At the r2SCAN+rVV10 level, C9H5F3Hg (P212121) shows an average volume per atom of 11.7 Å3/atom.

According to r2SCAN meta-GGA, orthorhombic La2Pd2In (Cmmm) has an unscreened intraband plasma energy of 3.57 eV, a lowest of the three principal unscreened plasma energies of 2.88 eV, a lowest plasmon energy of 11.02 eV, a localised surface plasmon Q factor (−ε1/ε2) for 633 nm light of 0.08, a percentage of solar radiation absorbed by an opaque slab of 46 % and a luminous transmittance of a 10 nm thick film of 33 %.

According to r2SCAN+U shifted to the HSE06 gap, tetragonal Sr2MnAsO6 (I4/m) has a long-wavelength index of refraction of 2.16, an optical permittivity ε_opt of 4.67, an index of refraction n for 589 nm light of 2.33, a birefringence Δn at long wavelengths of 0.056, a birefringence value (Δn) at λ = 589 nm of 0.043 and an E_onset (direct absorption, α = 1/μm) of 2.57 eV.

At the r2SCAN+rVV10 level, CeH2Cl6 (C2/c) shows a minimum hydrogen–chlorine bond distance d_min of 1.29 Å and a minimum cerium–chlorine bond distance d_min of 2.50 Å.

According to r2SCAN meta-GGA, tetragonal VCu3Au12 (P4/mmm) has a ⟨V_Bader⟩(V) of 10.8 Å^3, a ⟨V_Bader⟩(Cu) of 11.6 Å^3 and a ⟨V_Bader⟩(Au) of 18.0 Å^3.

According to r2SCAN+U+rVV10, NiTeF2 (R-3m) has a ⟨V_Bader⟩(Ni) of 9.5 Å^3, a ⟨V_Bader⟩(Te) of 36.1 Å^3 and a ⟨V_Bader⟩(F) of 14.4 Å^3.

According to r2SCAN meta-GGA, TmCoC (P42/mmc) has a formation energy from the elements of -0.43 eV/atom.

At the r2SCAN+rVV10 level, monoclinic La4SiBiTe2 (P2/m) shows an average volume per atom of 33.8 Å3/atom.

According to r2SCAN shifted to the HSE06 gap, Na2CoH5 (P4/mmm) has a long-wavelength index of refraction of 1.77, an optical permittivity ε_opt of 3.15, an index of refraction n for 589 nm light of 1.82, a birefringence Δn at long wavelengths of 0.021, a birefringence value (Δn) at λ = 589 nm of 0.023 and an Abbe no. of 20.

At the r2SCAN+U level, rhombohedral Rb2HgNpCl6 (R3) shows a 4p orbital population per Rb atom (occupied states) of 6.0, an occupied Rb 4p band center relative to the valence band maximum of -9.52 eV, a 5d orbital population per Hg atom (occupied states) of 10, an occupied Hg 5d band center relative to the valence band maximum of -3.74 eV, a 6d orbital population per Np atom (occupied states) of 2.1 and a 5f orbital population per Np atom (occupied states) of 3.8.

According to r2SCAN meta-GGA, Ca3Ag3Sn (C2/m) has a ⟨V_Bader⟩(Ca) of 16.2 Å^3, a ⟨V_Bader⟩(Ag) of 34.5 Å^3 and a ⟨V_Bader⟩(Sn) of 33.4 Å^3.

According to r2SCAN meta-GGA, monoclinic Cs2W(O2)4 (P2_1/c) has a r²SCAN bandgap excluding SOC of 2.89 eV.

According to r2SCAN meta-GGA, orthorhombic La2Ni4Cu5 (Fmmm) has an abs. cross section per particle volume (small sphere in water, 400–700 nm) of 19 μm²/μm³ and an abs. cross section per particle volume (small sphere in water, 700–1350 nm) of 4.7 μm²/μm³.

At the r2SCAN meta-GGA level, tetragonal Sc2PdGa (P4/mmm) shows a Vzz(Sc) of -0.03 ×10²¹ V/m², a Vzz(Pd) of -2.16 ×10²¹ V/m², an EFG asymmetry parameter η at the Pd site of 0.00, a magnitude of the Pd quadrupole coupling constant of 34.4 MHz, a max. NQR freq. (Pd) of 10.3 MHz and a Vzz(Ga) of -0.79 ×10²¹ V/m².

At the r2SCAN meta-GGA level, DyMn12 (I-4m2) shows an ε1 at 633 nm of 2.3 and an ε″(633 nm) of 18.

According to r2SCAN+rVV10, the 57Fe Mössbauer spectrum of triclinic C13H11FeNO (P-1) has a Fe Mössbauer isomer shift with respect to α-iron of 0.39 mm/s, a Mössbauer quadrupole splitting of iron of 1.75 mm/s, a Vzz(Fe) of 10.4 ×10²¹ V/m² and an EFG asymmetry parameter η at the Fe site of 0.25.